First-principles data

Compound & Case & Functional & Remark & ΔE$_{ads}$, reactive, from the gas phase (exothermic < 0) [eV] \\
\hline
amorphous SiO$_{2}$ bearing 4.1 Si-CH$_{3}$ per nm², with adsorbed XeF$_{2}$ & coverage 0.69 per nm², reacted: split into Xe (unbound), CH3F (with CH3 from the surface, unbound) and F (on Si), 2 Xe-F bonds opened & rev-vdW-DF2//r2SCAN+rVV10 & not checked against measurements; one small patch, and a learned potential made the glass; other products may be lower & -6.04 \\
AlMe3 adsorbed on Si(100)-(2×1), with one Br on each dimer atom & coverage 0.85 per nm², reacted: split into AlC2H6Br (with Br from the surface, unbound) and CH3 (on Si), 1 Al-C bond opened & HSE06-D3//r2SCAN+rVV10 & not checked against measurements; counts from the monomer, though the vapour can be largely dimers; other products may be lower & -1.49 \\
SiH2(NEt2)2 adsorbed on bare Ru(0001) & coverage 0.63 per nm², reacted: split into SiC8H20N2 (on Ru) and 2 × H (on Ru), 2 Si-H bonds opened & rev-vdW-DF2 & the same calculation in r2SCAN+rVV10 missed its lab check; other products may be lower & -3.91 \\
HCOOH/hydroxylated m-HfO$_{2}$(-111), OH density 2.3 nm⁻² terminal and 2.3 nm⁻² bridging & coverage 0.76 per nm², reacted: split into CHO2 (on Hf) and H (on O), 1 O-H bond opened & HSE06-D3//r2SCAN+rVV10 & not checked against measurements; other products may be lower & -2.37 \\
adsorption structure of ClF$_{3}$ on bare, non-hydroxylated α-Al$_{2}$O$_{3}$(0001) & coverage 0.73 per nm², reacted: split into F2Cl (on Al) and F (on Al), 1 Cl-F bond opened & ωB97M-V//r2SCAN+rVV10 & not checked against measurements; other products may be lower & -3.64 \\
BCl$_{3}$ on bare, buckled-dimer Si$_{0.5}$Ge$_{0.5}$(100) with p(2×2) periodicity & coverage 0.82 per nm², reacted: split into BCl2 (on Ge) and Cl (on Si), 1 B-Cl bond opened & ωB97M-V//r2SCAN+rVV10 & the same calculation in r2SCAN+rVV10 missed its lab check; one random arrangement of the alloy; other products may be lower & -2.13 \\